Computed values

r2SCAN+rVV10//rev-vdW-DF2 predicts that Ru(0001) with adsorbed C2 (remark: the same calculation in rev-vdW-DF2 missed its lab check) has a formation energy (against CH4(g) and H2(g)) of 3.14 eV.